{"compound": "trigonal WAl2NbCo8", "space_group": "P3m1", "method": "PET-OMat-S (machine-learned potential)", "Hill shear modulus [GPa]": 63.07, "polycrystalline Young's modulus (Hill) [GPa]": 171.3, "elastic stiffness c11 [GPa]": 329.5, "elastic stiffness c12 [GPa]": 153.7, "elastic stiffness c13 [GPa]": 128.3, "elastic stiffness c33 [GPa]": 332.4}
{"compound": "orthorhombic W2MoSi6", "space_group": "C222", "method": "DFT-PBEsol", "remark": "without LO-TO splitting", "highest phonon wavenumber at q = 0 (without LO–TO splitting) [1/cm]": 421}
{"compound": "tetragonal ordered Ge0.5Sn0.5O", "space_group": "P4mm", "system": "at the lattice parameters of CdSnO2", "method": "GW (G₀W₀@PBE)", "calculated Eg (direct) [eV]": 2.022}
{"compound": "monoclinic ordered Ga0.5Al0.5Sb", "space_group": "Cm", "method": "r2SCANh", "calculated band gap Eg [eV]": 1.0}
{"compound": "W2MoReS8", "space_group": "P3m1", "system": "-1.2% uniaxial strain along [11-20]", "method": "GFN1-xTB (tight binding)", "DOS within ~0.4 eV of EF [states/eV per atom]": 0.282}
{"compound": "Pb2OFCl", "space_group": "Cmme", "method": "DFT-PBE", "calculated band gap Eg [eV]": 2.6}
{"compound": "tetragonal MnFePd3Ni3", "space_group": "P-4m2", "system": "-0.5% strain applied along the [110] axis", "method": "DFT-PBE", "DOS within ~0.2 eV of EF [states/eV per atom]": 0.686, "spin polarization P close to the Fermi level [%]": -54.89, "maximum local spin moment [μB]": 3.598, "strain-induced change in total energy [meV/atom]": 0.239, "uniaxial stress σ (positive in tension) [GPa]": -1.155}
{"compound": "monoclinic RuCo2NiSi8", "space_group": "Cm", "system": "+1% strain applied along the [001] axis", "method": "DFT-PBEsol", "DOS within ~0.4 eV of EF [states/eV per atom]": 0.349, "strain-induced change in total energy [meV/atom]": 0.624, "uniaxial stress σ (positive in tension) [GPa]": 1.492}
{"compound": "Al2PSb", "space_group": "P4/mmm", "system": "at 6 GPa", "method": "r2SCAN+D3(BJ)", "DOS within ~0.2 eV of EF [states/eV per atom]": 0.426}
{"compound": "trigonal In3GaAl2N6", "space_group": "P3m1", "system": "+0.75% strain applied along the [1-100] axis", "method": "DFT-PBEsol", "unit-cell parameter a [Å]": 3.342, "lattice parameter c [Å]": 32.70, "volumetric mass density [g/cm³]": 5.827, "average nearest-neighbour interatomic distance [Å]": 1.979, "smallest first-neighbour distance of gallium [Å]": 1.925, "longest Ga–neighbour distance in the first coordination sphere [Å]": 2.018}
{"compound": "KLiMn3O6", "space_group": "C2", "system": "at 8 GPa", "method": "DFT-PBEsol", "remark": "doubtful", "conduction-band effective mass [m₀]": 3.33}
{"compound": "orthorhombic TiZr2SiO8", "space_group": "Cmm2", "method": "PBE+U", "reciprocal of the direction-averaged inverse hole effective mass [m₀]": 2.427}